{"compound": "tetragonal LaYPt₄Ga₄ intermetallic", "space_group": "P4mm", "method": "DFT-PBE", "formation energy [eV per atom]": -0.9}
{"compound": "trigonal LiPOS", "space_group": "P3m1", "method": "DFT-r2SCAN", "remark": "doubtful: it includes the strain energy of another functional's geometry", "formation energy [eV per atom]": -0.7}
{"compound": "BiSb3SeTe5", "space_group": "Cm", "method": "PET-MAD-S 1.6+D3(BJ) (machine-learned potential)", "formation energy [eV per atom]": -0.2}
{"compound": "trigonal scandium vanadium fluoride ScVF₆", "space_group": "P3̄1m", "method": "vdW-DF-cx", "formation energy [eV per atom]": -3.3}
{"compound": "KSrCoO3", "space_group": "Cmce", "method": "PBE+U", "formation energy [eV per atom]": -2.1}
{"compound": "Al2NAs", "space_group": "Cm", "method": "PET-MAD-S 1.6 (machine-learned potential)", "formation energy [eV per atom]": -0.7}
{"compound": "ZnTlGe", "space_group": "P63mc", "method": "DFT-PBEsol", "formation energy [eV per atom]": 0.2}
{"compound": "tetragonal PdCo₂Ni intermetallic", "space_group": "P4/mmm", "method": "DFT-PBEsol", "formation energy [eV per atom]": 0.1}
{"compound": "hexagonal Mn₆HfGe₄Si₂", "space_group": "P6/mmm", "method": "DFT-PBE", "formation energy [eV per atom]": -0.3}
{"compound": "LuNbO4", "space_group": "Cmmm", "method": "DFT-r2SCAN", "formation energy [eV per atom]": -3.3}
{"compound": "orthorhombic Ge₂N₂O", "space_group": "Cmc2₁", "method": "DFT-PBEsol", "remark": "doubtful: it includes the strain energy of another functional's geometry", "formation energy [eV per atom]": -0.6}
{"compound": "β-tridymite SiO₂", "method": "PBE+D3(BJ)", "remark": "doubtful: it includes the strain energy of another functional's geometry", "formation energy [eV per atom]": -2.8, "observed": "SiO2 (phase not stated): formation enthalpy = -910.9 kJ/mol, or -3.147 eV/atom (298 K)"}
{"compound": "tetragonal nickel oxide NiO", "space_group": "P4/nmm", "method": "rev-vdW-DF2", "formation energy [eV per atom]": -0.6, "observed": "NiO (Fm-3m): formation enthalpy = -239.7 kJ/mol (298.15 K)"}
{"compound": "tetragonal cesium silver scandium chloride Cs₂AgScCl₆", "space_group": "P4/mmm", "method": "PET-MAD-S 1.6 (machine-learned potential)", "formation energy [eV per atom]": -2.1}
{"compound": "rhombohedral GaAl₇ intermetallic", "space_group": "R3̄m", "method": "PET-OMAD-S (machine-learned potential)", "formation energy [eV per atom]": 0.0}
{"compound": "orthorhombic tantalum niobium selenide TaNbSe₅", "space_group": "Amm2", "method": "DFT-PBE", "formation energy [eV per atom]": -0.4}